First-principles data

formula, system, theory, remark, result
a-Al2O3 with an OH site density of 7.2 sites/nm², "reaction O-H* + MoOF4 → O-MoOF3* + HF at a full inhibitor layer of (dimethylamino)trimethylsilane (bound by SiMe3(NMe2) + H* → SiC3H9* + C2H7N; 2.7 per nm²), less one molecule per cell,, 1.11 nm² cell, gas at 10 Pa", transition-state theory on optB88-vdW//r2SCAN+rVV10, not checked against measurements; one patch of a glass that a learned potential made; the slab has a lower form; with estimated vibrations, "log10 of the site-normalised net rate (s⁻¹) at 250 °C, parallel reactions not considered 4.2; log10 of the site-normalised net rate (s⁻¹) at 400 °C, parallel reactions not considered 4.1; log10 of the site-normalised net rate (s⁻¹) at 550 °C, parallel reactions not considered 3.9"
a-SiO2 with an OH site density of 4.1 sites/nm², "reaction [C4H12NSi]* + Ru(dmbd)(CO)3 → [C4H12NSi]Ru(dmbd)(CO)2* + CO (Ru(dmbd)(CO)3 = tricarbonyl(2,3-dimethylbutadiene)ruthenium) at a full inhibitor layer of bis(dimethylamino)dimethylsilane (bound by SiMe2(NMe2)2 + H* → SiC4H12N* + C2H7N; 2.1 per nm²), 1.45 nm² cell, gas at 10 Pa", transition-state theory on rev-vdW-DF2//r2SCAN+rVV10, not checked against measurements; an unconfirmed saddle; one patch of a glass that a learned potential made; the slab has a lower form; with estimated vibrations, "log10 of the site-normalised net rate (s⁻¹) at 150 °C, parallel reactions not considered -18.2; log10 of the site-normalised net rate (s⁻¹) at 250 °C, parallel reactions not considered -15.4; log10 of the site-normalised net rate (s⁻¹) at 350 °C, parallel reactions not considered -13.5"
amorphous Si3N4 with 4.3 NH2 and 4.3 NH per nm², "reaction [C5H7O2]* + Hf(NO3)4 → NO3* + [C5H7O2]Hf(NO3)3 at a full inhibitor layer of acetylacetone (enol) (bound by Hacac + NH2* → C5H7O2* + NH3; 3.4 per nm²), 1.16 nm² cell, gas at 10 Pa", transition-state theory on rev-vdW-DF2//r2SCAN+rVV10, "not checked against measurements; a higher saddle may lie on the way; from a constrained structure, not a true saddle; its edge-sharing tetrahedra may be unusually reactive; one patch of a glass that a learned potential made; the slab has a lower form; with estimated vibrations", "log10 of the site-normalised net rate (s⁻¹) at 150 °C, parallel reactions not considered -40.3; log10 of the site-normalised net rate (s⁻¹) at 250 °C, parallel reactions not considered -33.1; log10 of the site-normalised net rate (s⁻¹) at 350 °C, parallel reactions not considered -28.4"
a-HfO2 with an OH site density of 6.7 sites/nm², "reaction O-H* + Hf(MeCp)2Me(OMe) → O-Hf(MeCp)2(OMe)* + CH4 (Hf(MeCp)2Me(OMe) = methoxo(methyl)bis(methylcyclopentadienyl)hafnium) at a full inhibitor layer of butanethiol (bound by BuSH + OH* → C4H9S* + H2O; 3.3 per nm²), 1.19 nm² cell, gas at 10 Pa", transition-state theory on HSE06-D3(BJ)//r2SCAN+rVV10, "not checked against measurements; a surface atom is drawn up, over an unknown barrier; an unconfirmed saddle; one patch of a glass that a learned potential made; the separated products may be too high; with estimated vibrations", "log10 of the site-normalised net rate (s⁻¹) at 150 °C, parallel reactions not considered -24.1; log10 of the site-normalised net rate (s⁻¹) at 250 °C, parallel reactions not considered -20.4; log10 of the site-normalised net rate (s⁻¹) at 350 °C, parallel reactions not considered -17.9"